Within DFT (r2SCAN), the Rh Σ5(210) GB with S_i (site 1) + Si_Rh (tight site) is found to have a mean segregation energy ΔE$_{seg}$ per point defect of -1.15 eV, a γ$_{GB}$ of -0.812 J/m2 and an excess volume of 1.62 Å. the Si jump along the C–Si(II)–O linkage at the Si(110)–SiO$_{2}$ interface (C on the Si(0) site, model D, entry no. 40, Si–Si distance of 2.34 Å, Si–O–Si angle of 140°) was studied in PET-MAD (a learned potential), where its final-state energy relative to the initial state of the hop equals -0.248 eV and its E$_{m}$ equals 1.73 eV. Sb_Si at the a-Co$_{0.50}$Si$_{0.50}$/Si contact (plane 2, site 1, 4 Si neighbours, sample 2) was studied in a tunnelling model on HSE06 (VASP, unrelaxed), where its log10(ρc [Ω·cm²]) equals -9.23. P_Si at the a-Ti$_{0.50}$Si$_{0.50}$/Si contact (plane 3, site 4, 4 Si neighbours, sample 14) was studied in PET-MAD (a learned potential, unrelaxed), where its ΔE$_{seg}$ (bulk reference) equals -0.254 eV. Within OrbMol (a learned potential, on PBE0 structures), the reaction in which GeH$_{2}$ inserts into the bond between H$_{3}$Si and GeH$_{3}$ is found to have an activation barrier for insertion of 7.08 kJ mol⁻¹, a ΔE$_{rxn}$ of -183.29 kJ mol⁻¹ and a singlet-triplet energy gap ΔE$_{ST}$ of the attacker of 78.11 kJ mol⁻¹. Within r2SCAN (VASP, relaxed), B_Si at the a-Ti$_{0.50}$Si$_{0.50}$/Si contact (plane 5, site 4, 4 Si neighbours, sample 1) is found to have a ΔE$_{seg}$ (bulk reference) of -0.468 eV, a Φ$_{Bn}$ shift of 0.839 eV and a volume change on adding the dopant of -12.0 Å3. B for Ge in plane 1 (site 2, with 3 Ti and 1 Si as neighbours) at a contact of amorphous Ti0.62(Si,Ge)0.38 on Si0.5Ge0.5, sample 3 was studied in a tunnelling model on r2SCAN (VASP, relaxed), where its log10(ρc [Ω·cm²]) equals -9.05. the S-doped Ru (10-13) GB (substitutional, loose site) was studied in r2SCAN (our DFT code, relaxing), where its mean segregation energy ΔE$_{seg}$ per point defect equals -0.829 eV, its excess volume equals 0.820 Å and its area-specific resistance (ASR) equals 0.5901 fΩ m². Within BEEF-vdW (Quantum ESPRESSO), the Co/Cu/Ni(111) surface (one Co layer) with adsorbed oxygen is found to have an E$_{ads}$(O) at 1/4 ML of -2.75 eV, a differential adsorption energy of oxygen on going from 1/4 to 1/2 monolayer of -1.83 eV, an E$_{ads}$(O) from 1/2 to 1 ML of -1.15 eV and a perpendicular O vibrational frequency at 1/4 ML of 480 cm^-1. O/Mo(1 ML)/Ru/W(110) (ε = -4.5%) was studied in BEEF-vdW (Quantum ESPRESSO), where its E$_{ads}$(O) at 1/4 ML equals -3.98 eV, its differential adsorption energy of oxygen on going from 1/4 to 1/2 monolayer equals -3.96 eV and its E$_{ads}$(O) from 1/2 to 1 ML equals -2.59 eV. Within HSE06+SOC, interstitial As in the amorphous film of an a-Ti$_{0.50}$Si$_{0.50}$/Si contact (site 3, 1 Ti and 6 Si neighbors, wide sample 2) is found to have a ΔE$_{seg}$ (bulk reference) of -1.13 eV and a Φ$_{Bn}$ shift of -0.0357 eV. O-covered Re(0001) under a strain of +6.5% was studied in r2SCAN (our DFT code) (remark: may be unconverged), where its change in work function at a coverage of 1/4 monolayer equals -0.13 eV. Within PET-MAD (a learned potential), the Σ = 11 (332) boundary in molybdenum with sulfur segregated to the large-volume substitutional site is found to have a mean segregation energy ΔE$_{seg}$ per point defect of -1.66 eV and an excess volume of 0.680 Å. oxygen on a monolayer of Ir on Os(0001) was studied in r2SCAN (our DFT code), where its E$_{ads}$(O) at 1/4 ML equals -1.54 eV, its differential adsorption energy of oxygen on going from 1/4 to 1/2 monolayer equals -1.10 eV, its E$_{ads}$(O) from 1/2 to 1 ML equals -0.22 eV and its perpendicular O vibrational frequency at 1/4 ML equals 514 cm^-1. oxygen chemisorbed on a one-atom-thick beryllium overlayer on the (111) face of copper at -3 percent strain was studied in PET-MAD (a learned potential), where its E$_{ads}$(O) at 1/4 ML equals -5.49 eV, its differential adsorption energy of oxygen on going from 1/4 to 1/2 monolayer equals -6.26 eV, its E$_{ads}$(O) from 1/2 to 1 ML equals -6.13 eV and its perpendicular O vibrational frequency at 1/4 ML equals 404 cm^-1. Within r2SCAN (VASP, relaxed, force limit: 0.015, k points: 4, spin orbit: False), a substitutional antimony impurity at the a-Ti$_{0.33}$(Si,Ge)0.67-on-Si$_{0.5}$Ge$_{0.5}$ contact (sample 4, atomic plane 4, Si site 1, first shell of 1 Ge and 3 Si) is found to have a ΔE$_{seg}$ (bulk reference) of -0.281 eV, a Φ$_{Bn}$ shift of -0.590 eV and a volume change on adding the dopant of 8.44 Å3. Within r2SCAN (VASP, relaxed), S in a void of the film (site 1, with 2 Ti and 3 Si as neighbours) at a contact of amorphous Ti0.50Si0.50 on Si, sample 23 is found to have a ΔE$_{seg}$ (bulk reference) of -3.57 eV, a Φ$_{Bn}$ shift of -0.0547 eV and a volume change on adding the dopant of 4.51 Å3. the Al_Ge substitutional defect with 2 Ti, 1 Ge and 2 Si nearest neighbors at site 3 in plane 1 of Si$_{0.5}$Ge$_{0.5}$/a-Ti$_{0.33}$(Si,Ge)0.67 interface sample 3 was studied in a tunnelling model on HSE06+SOC, where its log10(ρc [Ω·cm²]) equals -9.00. Within a tunnelling model on r2SCAN (VASP, relaxed), S for Ge in plane 5 (site 8, with 1 Ge and 3 Si as neighbours) at a contact of amorphous Ti0.50(Si,Ge)0.50 on Si0.5Ge0.5, wide sample 3 is found to have a log10(ρc [Ω·cm²]) of -9.36. Ga substituting for Ge in plane 5 (site 3, 1 Ge and 3 Si neighbors) at the a-Ti$_{0.33}$(Si,Ge)0.67/Si$_{0.5}$Ge$_{0.5}$ interface, sample 4 was studied in HSE06+SOC, where its ΔE$_{seg}$ (bulk reference) equals -0.467 eV and its Φ$_{Bn}$ shift equals 1.01 eV. Within r2SCAN (our DFT code, on a learned potential's structure), the Cu Σ7(123) GB with interstitial O at site 1 is found to have an area-specific resistance (ASR) of 0.8002 fΩ m². Sn_Si at the a-Pt$_{0.50}$Si$_{0.50}$/Si contact (plane 2, site 1, 4 Si neighbours, sample 2) was studied in DFT (r2SCAN), where its volume change on adding the dopant equals 7.24 Å3, its energy change remaining after removal of the dopant equals 0.00048 eV and its magnitude of the irreversible volume change left after dopant removal equals 0.23 Å3. Within the mean of r2SCAN and BEEF-vdW, adsorbed oxygen on a single-layer Ru skin on Ir(111) is found to have an E$_{ads}$(O) at 1/4 ML of -2.89 eV, a differential adsorption energy of oxygen on going from 1/4 to 1/2 monolayer of -2.31 eV, an E$_{ads}$(O) from 1/2 to 1 ML of -1.78 eV, a perpendicular O vibrational frequency at 1/4 ML of 480 cm^-1 and an energy to exchange the top two layers with adsorbed oxygen of 0.19 eV per atom. a (21-30) grain boundary in Ru, second form, with its tight atom taken out was studied in PET-MAD (a learned potential), where its mean segregation energy ΔE$_{seg}$ per point defect equals -0.117 eV, its γ$_{GB}$ equals 2.73 J/m2 and its excess volume equals 0.520 Å.